Calculations on Hf$_{2}$WTi$_{2}$C$_{5}$ (R3m) (uniaxial [1-100] strain of +0.75%) with PBEsol yield a density of states N(E) averaged over approximately E$_{F}$ ± 0.2 eV of 0.236 states/eV per atom, a strain energy of 0.880 meV/atom and a σ (uniaxial, tension positive) of 3.555 GPa. Calculations on Sn$_{3}$Ge$_{2}$Pb (Imm2) with PBE+SOC yield a density of states N(E) averaged over approximately E$_{F}$ ± 0.2 eV of 0.099 states/eV per atom. Calculations on TiWCN (P3m1) (uniaxial [0001] strain of -3%) with PBE yield a density of states N(E) averaged over approximately E$_{F}$ ± 0.2 eV of 0.415 states/eV per atom, a mean Fermi speed of 2.365 10⁵ m/s, a DOS spin polarization near E$_{F}$ of -0.13 % and a maximum local spin moment of 0.339 μB. With PBE+D3, we obtain for BaTl$_{2}$ (P6/mmm) a density of states N(E) averaged over approximately E$_{F}$ ± 0.2 eV of 0.813 states/eV per atom and a mean Fermi speed of 5.605 10⁵ m/s.